MgNaBO3 (C2/m)
functional: r2SCAN+rVV10
formation enthalpy: -2.67 eV atom⁻¹